Calculated properties

GGA-PBE predicts that Ca4Mg3PbGe4 (P-43m) has a DOS near E_F (about ±0.4 eV) of 0.286 states/eV per atom, a Hill shear modulus of 11.22 GPa, a modulus of elasticity (Hill average) of 30.52 GPa, a max. Γ phonon freq. (computed cell) of 230.2 cm-1 and an excess enthalpy over a mechanical mixture of F-43m CaMgGe and F-43m CaPbGe of 18.49 meV/atom. GGA-PBE gives Nb substituting for W in WPt2 (Immm) (1 in 9) a DOS near E_F (about ±0.4 eV) of 0.514 states/eV per atom. WC predicts that cubic Nb3Sn (remark: doubtful: the average over energy may be far from the value at the Fermi level itself, and can even change the other way) has a DOS near E_F (about ±0.4 eV) of 1.196 states/eV per atom. r²SCAN predicts that C40 NbSi2 (P6222) has a DOS near E_F (about ±0.4 eV) of 0.304 states/eV per atom. GGA-PBE gives neutral interstitial Se in TiSe (Pnma) (32-atom cell) a DOS near E_F (about ±0.4 eV) of 0.667 states/eV per atom. LDA predicts that a neutral Si vacancy (next to 3 Ge, 3 Mo, 2 Si and 2 W) in W2MoGeSi5 (Fmm2) (27-atom cell) has a DOS near E_F (about ±0.4 eV) of 0.351 states/eV per atom. r2SCAN+rVV10 gives Te replacing Se in HfSSe (P-6m2) (1 in 8) (remark: doubtful: the average over energy may be far from the value at the Fermi level itself, and can even change the other way) a DOS near E_F (about ±0.4 eV) of 0.170 states/eV per atom. GFN1-xTB (tight binding) gives Nb2SSe3 (P3m1) (remark: doubtful: it relaxed to a cell whose proportions differ from the given one's by over 8%) a DOS near E_F (about ±0.4 eV) of 1.047 states/eV per atom.